* tetragonal CuAgCdSiTe4 (space group #82): PET-OMat-S (machine-learned potential) elastic constant C44 23.51 GPa, Poisson's ratio (Hill average) 0.327, longitudinal speed of sound in a polycrystal 3.396 km/s, transverse speed of sound in a polycrystal 1.720 km/s, elastic Debye temperature 183.8 K
* tetragonal ZrPdGe2 (space group #129): PBEsol elastic constant C44 86.05 GPa, Poisson's ratio (Hill average) 0.269, longitudinal speed of sound in a polycrystal 5.197 km/s, transverse speed of sound in a polycrystal 2.922 km/s, elastic Debye temperature 377.4 K
* rhombohedral BaPd2Si (space group #166): SevenNet-l3i5 (machine-learned potential) elastic constant C44 14.45 GPa, Poisson's ratio (Hill average) 0.380, longitudinal speed of sound in a polycrystal 3.957 km/s, transverse speed of sound in a polycrystal 1.743 km/s, elastic Debye temperature 204.2 K
* Ti3N4 (space group R-3m): BEEF-vdW elastic constant C44 83.30 GPa, Poisson's ratio (Hill average) 0.400, longitudinal speed of sound in a polycrystal 7.537 km/s, transverse speed of sound in a polycrystal 3.078 km/s, elastic Debye temperature 479.4 K
* tetragonal K2MgCdAs2 (space group #115): PET-OMAD-S (machine-learned potential) elastic constant C44 13.66 GPa, Poisson's ratio (Hill average) 0.234, longitudinal speed of sound in a polycrystal 3.680 km/s, transverse speed of sound in a polycrystal 2.170 km/s, elastic Debye temperature 240.3 K
* hexagonal CaRh3Sn2 (space group #183): PET-OMat-S (machine-learned potential) elastic constant C44 58.93 GPa, Poisson's ratio (Hill average) 0.273, longitudinal speed of sound in a polycrystal 4.683 km/s, transverse speed of sound in a polycrystal 2.616 km/s, elastic Debye temperature 316.8 K
* tetragonal TaNbCu3Al3 (space group #99): PET-OMAD-S (machine-learned potential) elastic constant C44 70.46 GPa, Poisson's ratio (Hill average) 0.299, longitudinal speed of sound in a polycrystal 5.327 km/s, transverse speed of sound in a polycrystal 2.854 km/s, elastic Debye temperature 389.4 K
* hexagonal MnAl5 (space group #189): vdW-DF3-opt1 elastic constant C44 57.11 GPa, Poisson's ratio (Hill average) 0.275, longitudinal speed of sound in a polycrystal 7.347 km/s, transverse speed of sound in a polycrystal 4.096 km/s, elastic Debye temperature 561.1 K
* MgZr2Rh (space group P4mm): PET-MAD-S 1.6 (machine-learned potential) elastic constant C44 62.18 GPa, Poisson's ratio (Hill average) 0.281, longitudinal speed of sound in a polycrystal 4.570 km/s, transverse speed of sound in a polycrystal 2.524 km/s, elastic Debye temperature 310.0 K
* trigonal Sn2GeSe3 (space group #156): SOGGA11 (remark: doubtful: differences from other cells or methods may come from unequal k-meshes, smearings or other settings) elastic constant C44 63.78 GPa
* Cs2TeN2 (space group R-3m): PET-MAD-S 1.6+D3(BJ) (machine-learned potential) elastic constant C44 6.34 GPa, Poisson's ratio (Hill average) 0.246, longitudinal speed of sound in a polycrystal 2.410 km/s, transverse speed of sound in a polycrystal 1.398 km/s, elastic Debye temperature 140.6 K
* tetragonal HfGeN2O (space group #107): MACE-MPA-0 (machine-learned potential) elastic constant C44 26.68 GPa, Poisson's ratio (Hill average) 0.365